Calculated properties

Within DD-PBE0 on HSE06 geometries, a Sr-for-Al substitution (Sr_Al) in wurtzite AlN (charge +1, spin 1, about Cs symmetry, nucleus: N with 4 Al at 1.85 to 1.90 Å, 2.78 Å from the atom with the most spin, mean of 2 alike) (remark: the sign means little, as η is near 1) is found to have a ¹⁴N NQCC of 0.11 MHz.